First-principles data

Task: estimate the r2SCAN+U result for Cr8Hf7ZrF48 (space group I4/mmm).
Answer: formation energy -3.5 eV atom⁻¹

Q: What does r2SCAN+rVV10 give for CuCsS₄ (space group P2₁2₁2₁)?
A: The bulk modulus K is 21 GPa.

Task: estimate the DFT (r2SCAN) result for the (201̄) CoZrHfAs surface (space group P2₁/m).
Answer: surface energy per unit area 1.7 J m⁻²

Task: estimate the DFT (r2SCAN) result for Ni₃₂Si₃₂F (space group Cm) (spin-unpolarized).
Answer: formation energy -0.5 eV atom⁻¹

Q: What does hybrid DFT (HSE06) give for GaAsSe (space group Pnma)?
A: The calculated E_gap is 1.7 eV.

Q: What does HSE06, as a correction to r2SCAN+rVV10 give for the (100) body-centered cubic silver(I) phosphate surface (remark: about 0.4 eV more on a face of like energy; a learned potential puts a cut that couldn't be used 0.06 J/m² lower; the crystal distorts in a learned potential)?
A: The ionization energy (HSE06) is 6.66 eV and the hybrid-functional (HSE06) electron affinity at the most stable facet is 4.88 eV.

Task: estimate the the study of adsorption in HSE06 (starting from r2SCAN's structures) result for the (0001) C40 tantalum disilicide surface (space group P6₂22).
Answer: DFT-HSE06 adsorption energy of atomic hydrogen -0.439 eV

Q: What does DFT (r2SCAN) give for half-Heusler NiMgSb (space group F4̄3m)?
A: The shear modulus is 49 GPa and the Young's modulus is 126 GPa.

Task: estimate the DFT (r2SCAN) result for CuZn2GaTe4 (space group I-42m).
Answer: calculated E_gap 1.1 eV

Task: estimate the DFT (r2SCAN) result for Vac_O⁰ in aluminum orthotantalate (space group Cmmm).
Answer: M_tot(with vacancy) − M_tot(pristine) 0.85 μB

Task: estimate the DFT (r2SCAN) result for Cu₃O₂ (space group R3̄m).
Answer: volumetric mass density 5.89 g/cc, ΔE vs. competing phases 129 meV atom⁻¹, cohesive energy Ec 3.96 eV atom⁻¹ and N(EF) 0.19 per eV per atom

Task: estimate the r2SCAN+rVV10 result for InAc₄Te₃ (space group Pm3̄m).
Answer: volume 38 Å³/atom